First-principles data

[revM11] HfZrMoO6 (P1): calculated band gap = 7.52 eV